Ca₂IrZnN (space group P4/mmm)
functional: DFT-r2SCAN
magnitude of CQ(Ir): 877 MHz
highest Ir NQR frequency: 439 MHz

Ba3BiIr2O9 (space group C2/c)
functional: DFT-r2SCAN
magnitude of CQ(Ir): 606 MHz
highest Ir NQR frequency: 323 MHz

Cs₂HgTe₂ (space group I4/mmm)
functional: r2SCAN+rVV10
magnitude of CQ(Hg): 637 MHz
highest Hg NQR frequency: 318 MHz

SrCa2Au (space group Pnma)
functional: DFT-r2SCAN
magnitude of CQ(Ca): 1.95 MHz
highest Ca NQR frequency: 0.408 MHz
zz component of the Au electric-field-gradient tensor in its principal axis system: 15.7 ×10²¹ V/m²
EFG asymmetry parameter η at the Au site: 0.68
magnitude of CQ(Au): 208 MHz
highest Au NQR frequency: 112 MHz

LaVOSe₂ (space group C2/m)
functional: DFT-r2SCAN
magnitude of CQ(O): 1.29 MHz
highest O NQR frequency: 0.366 MHz

CaIrAl (space group Pbcm)
functional: DFT-r2SCAN
magnitude of CQ(Ir): 328 MHz
highest Ir NQR frequency: 168 MHz

KHgScBr₆ (space group P3̄1c)
functional: r2SCAN+rVV10
magnitude of CQ(Hg): 8.92 MHz
highest Hg NQR frequency: 4.46 MHz

C₁₄H₁₀Au₂CuN₆ (space group P2₁/c)
functional: r2SCAN+rVV10
magnitude of CQ(Au): 1234 MHz
highest Au NQR frequency: 617 MHz

Zr₃Ir₂PdZn₃ (space group P6̄2m)
functional: DFT-r2SCAN
magnitude of CQ(Ir): 639 MHz
highest Ir NQR frequency: 319 MHz

CsAcHgSe3 (space group Cmcm)
functional: r2SCAN+rVV10
magnitude of CQ(Hg): 214 MHz
highest Hg NQR frequency: 108 MHz

LaIr₄Zn₈ (space group I4/mmm)
functional: DFT-r2SCAN
magnitude of CQ(Ir): 578 MHz
highest Ir NQR frequency: 292 MHz

CsHgScBr6 (space group P312)
functional: r2SCAN+rVV10
magnitude of CQ(Hg): 7.84 MHz
highest Hg NQR frequency: 3.92 MHz

La₂RuAu₃Al₄ (space group P4̄m2)
functional: DFT-r2SCAN
magnitude of CQ(Ru): 8.07 MHz
highest Ru NQR frequency: 2.42 MHz

NiIr₂Zn₄ (space group I4/mmm)
functional: DFT-r2SCAN
magnitude of CQ(Ir): 257 MHz
highest Ir NQR frequency: 142 MHz

HgMnF6 (space group R-3)
functional: r2SCAN+U
magnitude of CQ(Mn): 1.50 MHz
highest Mn NQR frequency: 0.451 MHz

MnAu₂Zn₈ (space group Immm)
functional: DFT-r2SCAN
magnitude of CQ(Au): 175 MHz
highest Au NQR frequency: 87.8 MHz

Mg4IrCu (space group I422)
functional: DFT-r2SCAN
magnitude of CQ(Ir): 436 MHz
highest Ir NQR frequency: 218 MHz

SrLa2Ir9 (space group R-3m)
functional: DFT-r2SCAN
magnitude of CQ(La): 9.94 MHz
highest La NQR frequency: 2.13 MHz

Sr₈MgAu₂ (space group C2/m)
functional: DFT-r2SCAN
magnitude of CQ(Au): 89.1 MHz
highest Au NQR frequency: 46.1 MHz

SrIrPt (space group Imma)
functional: DFT-r2SCAN
magnitude of CQ(Ir): 334 MHz
highest Ir NQR frequency: 167 MHz
zz component of the Pt electric-field-gradient tensor in its principal axis system: -26.6 ×10²¹ V/m²
EFG asymmetry parameter η at the Pt site: 0.13

Ca₂MnIrO₆ (space group C2/m)
functional: r2SCAN+U
magnitude of CQ(Mn): 7.60 MHz
highest Mn NQR frequency: 2.25 MHz
zz component of the Ir electric-field-gradient tensor in its principal axis system: -15.4 ×10²¹ V/m²
EFG asymmetry parameter η at the Ir site: 0.13
magnitude of CQ(Ir): 304 MHz
highest Ir NQR frequency: 152 MHz

EuHgSnS₄ (space group Ama2)
functional: r2SCAN+rVV10
magnitude of CQ(Hg): 266 MHz
highest Hg NQR frequency: 143 MHz

Sc2OsTl (space group P4/mmm)
functional: DFT-r2SCAN
magnitude of CQ(Os): 432 MHz
highest Os NQR frequency: 216 MHz

CoNiPd₆ (space group P4/mmm)
functional: DFT-r2SCAN
magnitude of CQ(Ni): 10.3 MHz
highest Ni NQR frequency: 5.17 MHz